Simulation summary

| Compound | Symmetry | Case | measured | Functional | Remark | Result |
|---|---|---|---|---|---|---|
| Hf5VRu4 intermetallic | P4/mmm, tetragonal | - | - | HISS | not the ground state; doubtful | calculated band gap 0.0 eV |
| Hf2Co2Au | P4/mbm | (100) surface, 3.5 Å film | - | r2SCAN | - | magnetic moment per atom 0.3 μB/atom |
| Pt2AuAg8 intermetallic | C2/m, monoclinic | - | - | PET-OMat-S (machine-learned potential) | - | isotropic shear modulus μ (Hill approximation) 31.14 GPa; Hill-averaged Young's modulus 85.42 GPa; Poisson's ratio (Voigt–Reuss–Hill average) 0.371; polycrystalline longitudinal elastic wave velocity vl 3.464 km s⁻¹; transverse wave speed cT in a polycrystalline solid 1.567 km s⁻¹; Debye temperature (elastic) 203.6 K |
| Na4MoN2S2 | P-1, triclinic | - | - | r2SCAN | - | mean atomic volume 20 Å^3/atom |
| CsNaPo | P4/nmm, tetragonal | (1 0 0) facet, 13.4 Å thick | - | TASK | - | E_vac − E_CBM 0.4 eV |
| ordered AgCl0.75Br0.25 | I-42m, tetragonal | Te_Cl (site 2 of 2), 1 of 12 replaced | - | r²SCANh | doubtful | total spin moment ms of the cell 1 Bohr magnetons |
| Co3Pd | I4/mmm | Cu substituting for Co (site 2 of 2), 4.17% Cu | - | r2SCAN | - | mean density of states in a window of roughly ±0.4 eV centred on EF 0.760 states/eV per atom; spin polarization P close to the Fermi level -67.45 %; total spin moment ms of the cell 46.8 Bohr magnetons; highest spin moment of any atom 2.103 Bohr magnetons |
| Zn2SeTe | Pmm2 | neutral Se vacancy (site 2 of 2), 24-atom cell | undoped ZnSe0.5Te0.5 (alloy, F-43m): band gap 2.3 eV | RS-DDH | - | calculated max. energy gap near EF 1.667 eV; calculated energy separation between the highest filled and lowest empty states 1.667 eV |